Computed values

| compound | symmetry | functional | density [g/cm³] | energy above competing phases [meV/atom] | cohesive energy [eV/atom] |
|---|---|---|---|---|---|
| Sr₂ZnIrO₆ | I4/m | r²SCAN | 7.10 | -28 | 4.91 |